reaction Mo((CH3)3CN)2(N(CH3)2)2(g) + NH3(g) → MoN(s) + 2 CH3C(CH2)CH3(g) + 4 HCN(g) + 13/2 H2(g); optB88-vdW//rev-vdW-DF2 (remark: this method missed its lab check, putting depositions too far uphill); E_elec(products) − E_elec(reactants): 8.43 eV; free energy change of the reaction at 200 °C, 1 bar of each gas: -0.32 eV; free energy change of the reaction at 300 °C, 1 bar of each gas: -1.77 eV; free energy change of the reaction at 400 °C, 1 bar of each gas: -3.24 eV
a single Ta adatom on W(211); RPBE (remark: the same calculation in r2SCAN+rVV10 missed its lab check on metal adatoms); adatom adsorption energy E_ads (gas-phase atom as zero, negative if bound): -7.275 eV
clean Cu(100) surface, N atom (in C6H18N3Ti; bonded to 2 C and Ti, and to Cu of the surface) of the adsorbed product of the step Ti(NMe2)4 → Ti(NMe2)3* + NMe2*, coverage 0.99 × 10¹⁴ cm⁻²; r²SCAN ΔSCF on r²SCAN+rVV10 geometries (remark: its lab check passed, but had no case like this; the product may have lower forms); N 1s binding energy (referenced to the Fermi level, calibrated to one measured line): 398.51 eV
m-HfO2(001)/a-SiO2 heterostructure, Hf atom (bonded to 6 O at 1.93 to 2.23 Å and 1 H at 2.10 Å; bonded to the added H; 1.3 Å into the monoclinic HfO2 from the interface) at interstitial H (charge -1; 0.5 Å into the amorphous SiO2 from the interface) in a stack; HSE06 hybrid DFT (remark: one small model of the interface); ground-state intrinsic atomic orbital charge q_IAO of Hf: 1.49 e
amorphous indium-zinc oxide (2:1 In:Zn), In atom (neighbours O at 2.09, 2.16, 2.19, 2.23 and 2.32 Å; H at 1.87 Å; nearest metal In at 3.00 Å; 1.87 Å from the defect) at interstitial H (charge -1; as H on metal; nearest metals In at 1.9 Å, In at 1.9 Å, In at 2.5 Å, In at 3.1 Å and In at 3.4 Å); LAK on r²SCAN geometries (remark: such values missed their lab check, which had only other elements; a learned potential made the glass; the structure isn't a minimum in HSE06; usually not the lowest form at this charge; includes a lasting rearrangement of the glass); ¹¹⁵In NQCC (C_Q): -168 MHz; quadrupole asymmetry parameter η: 0.73
CuAu-I ordered InGaAs2 in P-4m2, S on As's site next to Zn on Ga's site, an ordered alloy, in its lowest form at each charge; HSE06 hybrid DFT (remark: not checked against measurements); lowest eigenvalue of the elastic dipole tensor in charge state 0 (positive for lattice expansion): -2.2 eV; median of the three elastic dipole tensor eigenvalues for the defect with charge 0 (positive when the crystal tends to expand): -1.9 eV; highest principal component of the elastic dipole tensor, P_max (charge state 0, positive for expansion of the host): -1.0 eV
Si4O5N2 on Si(001), O atom (bonded to 2 Si at 1.65 to 1.67 Å with an angle of 170°; 1.4 Å from the defect's centre; 2.5 Å into the amorphous Si4O5N2 from the interface) at an O vacancy with added F (charge 0; spin moment 1 μB; 2.1 Å into the amorphous Si4O5N2 from the interface) in a stack; PBEsol ΔSCF on HSE06 geometries (remark: atoms' shifts narrowly missed their lab check; one small model of the interface); O 1s core-level shift in the initial-state approximation, with respect to the same atom in the absence of the defect: 0.16 eV; contribution of final-state screening to the oxygen 1s XPS shift compared with the same atom without the defect: -0.05 eV
gaseous Fe(C2Me2)(CO)3, name: (2-butyne)tricarbonyliron; G0W0@ωB97X-D3(BJ)//ωB97X-D3(BJ) (remark: not checked against measurements); EB of occupied level 1 (numbered from the HOMO, degenerate levels grouped): 8.4 eV; EB of occupied level 2 (numbered from the HOMO, degenerate levels grouped): 8.5 eV; EB of occupied level 3 (numbered from the HOMO, degenerate levels grouped): 9.5 eV; EB of occupied level 4 (numbered from the HOMO, degenerate levels grouped): 10.0 eV; EB of occupied level 5 (numbered from the HOMO, degenerate levels grouped): 10.4 eV; EB of occupied level 6 (numbered from the HOMO, degenerate levels grouped): 14.6 eV
H atom adsorbed on the Rh(100) surface; optB88-vdW//rev-vdW-DF2 (remark: the same calculation in rev-vdW-DF2 missed its lab check); ΔE_form, H2(g) reference: -0.48 eV
a-In–Ga–Zn–O with cation ratio In:Ga:Zn = 4:1:1, O atom (bonded to 1 In, 1 Ga and 1 Zn; 3.44 Å from the defect) at interstitial H (charge -1; as a hydroxyl; nearest metals Zn at 2.4 Å, In at 2.7 Å, In at 3.1 Å, Ga at 3.1 Å and Ga at 3.2 Å); r2SCAN meta-GGA (remark: such values missed their lab check; a learned potential made the glass; it may ionize in a larger cell; metals trap two of the electrons, and in HSE06 such forms are almost never as stable as charge +1; includes a lasting rearrangement of the glass); oxygen-17 quadrupolar coupling C_Q: 3.99 MHz; quadrupole asymmetry parameter η: 0.71
amorphous Al2O3 on amorphous InGaZnO4, added Cl atom (bonded to 1 Ga at 2.48 Å, 1 In at 2.60 Å and 1 Zn at 2.62 Å; 1.8 Å into the amorphous InGaZnO4 from the interface) at an O vacancy with added 2 Cl (charge 0; 0.9 Å into the amorphous InGaZnO4 from the interface) in a stack; HSE06 ΔSCF (remark: atoms' shifts narrowly missed their lab check; one small model of the interface; includes a wider rearrangement of the stack); Cl 2p3/2 core level to amorphous InGaZnO4 VBM energy separation (calibrated to one measured peak): 196.03 eV
the Σ11 (113)[1-10] symmetric tilt grain boundary in fluorite NiSi2, pulled along its normal at 0 K with the lateral lattice held, 42-site bicrystal 3.8 Å across at its narrowest with boundaries 12 Å apart, 450 eV cutoff, strain counted from the clean bicrystal's length, tension positive; DFT (PBEsol) (remark: not fully relaxed; a rearranged structure's, as it has already given way in part); normal stress at 15% strain: 13.0 GPa
amorphous phase of GeSe2, reaction Ge-Se + HBr → Ge-Br + H-Se of one molecule with one Ge-Se bond, for one representative 2.65 Å Ge–Se bond, attacked Ge coordinated by 3 Se, leaving Se by 3 Ge, at 97° and 105° to the breaking bond; PBE0-D3(BJ) on r²SCAN+rVV10 geometries (remark: not checked against measurements; a learned potential made the glass); encounter complex energy relative to the infinitely separated molecule and glass: 0.00 eV
O-covered Ir(111) (0.25 ML, fcc sites, 2×2), Cl atom (bonded to W, and to Ir of the surface; Cl-W 2.82 Å, Cl-surface Ir 2.34 Å) of intact adsorbed WOCl4, coverage 0.98 × 10¹⁴ cm⁻²; RPBE ΔSCF on r²SCAN+rVV10 geometries (remark: its lab check passed, but had no case like this; partly dissociated, with a bond stretched by over 18%; at best metastable, as a reacted form is lower; a bond of the surface opens); Cl 2p3/2 binding energy (referenced to the Fermi level, calibrated to one measured line): 197.51 eV
amorphous In-Ga-Zn oxide (In:Ga:Zn = 5:1:3), O atom (bonded to 2 In and 2 Zn; 3.81 Å from the defect) at an O vacancy (charge +2; the missing O was bonded to 2 In and 2 Zn; nearest metals Zn at 1.8 Å, Zn at 2.0 Å, In at 2.4 Å, In at 2.4 Å and Ga at 3.1 Å); r2SCAN meta-GGA (remark: not checked against measurements; a learned potential made the glass; includes a lasting rearrangement of the glass; without the cell's charged background, about 0.2 eV higher per unit of positive charge; with the core hole its sign may differ); initial-state ΔBE(O 1s) vs. the O mean in the defect-free film: -0.23 eV; O 1s binding energy shift without final-state effects, relative to the same atom in the absence of the defect: -0.06 eV
HfZrO4 in Pc, No. 7, Rh-on-Hf substitution (Rh_Hf), polar orthorhombic phase, Hf and Zr in alternate (001) planes, charge +1, spin 1, about C1 symmetry, nucleus: Zr with 7 O at 2.03 to 2.33 Å, 3.4 Å from the atom with the most spin; HSE06 hybrid DFT (remark: hardly checked against measurements for such a metal; the isotropic part is numerically unsure by about 3 MHz; the isotropic part lacks core polarization); ⁹¹Zr principal hyperfine coupling constant of smallest magnitude: -4.51 MHz; intermediate-magnitude principal value of the ⁹¹Zr hyperfine tensor: -4.69 MHz; ⁹¹Zr principal hyperfine coupling constant of largest magnitude: -6.59 MHz
In2O3 (amorphous), O atom (bonded to 4 In; 2.80 Å from the defect) at an O vacancy (charge +2; the missing O was bonded to 3 In; nearest metals In at 2.0 Å, In at 2.1 Å, In at 2.2 Å, In at 3.4 Å and In at 3.6 Å); r2SCAN meta-GGA (remark: such values missed their lab check; a learned potential made the glass); oxygen-17 quadrupolar coupling C_Q: 1.03 MHz; quadrupole asymmetry parameter η: 0.59
amorphous phase of MgAl2O4, one He atom, at one cell's bottleneck, in a ring of 3 Al, 1 Mg and 4 O atoms, centred 1.67 Å from the nearest atom of the undisturbed glass, closest contact He to Al 2.06 Å; r²SCAN+rVV10 (remark: a learned potential made the glass); hop length: 4.8 Å; max net atomic shift over the hop (glass atoms only): 0.8 Å; migration energy Em for that individual jump from its shallower side, computed with coarser settings: 0.50 eV; diffusion barrier of that individual hop from its more stable site, with coarser settings: 0.90 eV
MoO2I_ads on molybdenum (111); detailed balance with unit sticking on RPBE//rev-vdW-DF2 (remark: the same calculation in rev-vdW-DF2 missed its lab check on binding energies; a pose with a barely broken bond is lower; some starts fell apart, so it may be short-lived); lg(k_des/s⁻¹) at T = 200 °C: -37.6; lg(k_des/s⁻¹) at T = 300 °C: -27.7; lg(k_des/s⁻¹) at T = 400 °C: -20.8
reconstructed adsorbate-free β-Si3N4(0001), one impact of a neutral 25 eV O atom, normally incident, aimed 1.78 Å from N at depth 0.8 Å and 0.46 Å from Si at depth 1.9 Å, substrate temperature 0 K, depths relative to the highest substrate atom, negative above it; r²SCAN molecular dynamics (remark: one trajectory, not a mean); E_kin of the projectile at 24.7 fs: 5.78 eV; E_kin of the projectile at 32.2 fs: 6.24 eV; E_kin of the projectile at 48.3 fs: 4.08 eV; E_kin of the projectile at 71.8 fs: 1.58 eV; E_kin of the projectile at 122.4 fs: 1.07 eV; E_kin of the projectile at 185.6 fs: 0.10 eV
Pt in Fm-3m, No. 225, loosely packed step along the [11-2] direction on the (111) facet, unreconstructed monolayer-high step modeled by a (243) vicinal slab with 8.3 Å terraces, site-averaged over Pt having 9 neighbors within a radius of 3.32 Å; DFT (PBEsol); outward relaxation perpendicular to the vicinal surface relative to the bulk-terminated position: 0.01 Å; mean signed deviation of bond lengths from their bulk values: -0.8 %; occupied d-band center relative to the Fermi level: -2.84 eV
amorphous SiOCN with 11% H (modelled as Si40O40N18C10H14), reaction Si-N + CH3OH → Si-OCH3 + H-N of one molecule with one Si-N bond, at one 1.72 Å bond picked for a low transition state, with the attacked Si bonded to 1 O and 3 N, and the leaving N to 1 H and 2 Si at angles of 116° and 116° to the bond; r²SCAN+rVV10 (remark: the glass is a bond-switching model); zero-point energy correction to the pre-reaction complex energy (relative to the free gas and the empty glass): 0.07 eV
B diffusion along the coherent interface of Rh(111) with Ru(0001), matched at 1:1 surface cells, rotated by 0°, Ru strained by -0.6% and -0.6%; r2SCAN meta-GGA (remark: this method missed its lab check; an idealized interface); Q = E_f + Em along [-101] (E_f = 0 if no defect must form): 2.08 eV; Q = E_f + Em along [1-21] (E_f = 0 if no defect must form): 2.08 eV; activation energy difference relative to bulk diffusion, along the easiest direction: -0.09 eV; activation energy in the easiest direction minus the bulk value, plus the segregation energy: -0.16 eV
bare GaSb(110) surface, recoil ejection of Sb from the surface, single recoil event of 7.927 eV, outermost Sb knocked outward at 0° to the surface normal, 3 Sb-Ga bonds to the substrate, 1.58 nm² supercell at 0 K; r²SCAN molecular dynamics; peak retarding force on the recoiling antimony atom: 3.14 eV/Å; antimony height increase Δh at peak force: 1.25 Å; θ_exit (from the surface normal, as the Sb comes clear): 38 degrees; lateral kinetic energy of the Sb atom as it clears the surface: 0.39 eV; slab kinetic energy as the Sb atom clears the surface: 0.62 eV; largest substrate-atom displacement u_max at the instant the emitted Sb gets clear: 1.40 Å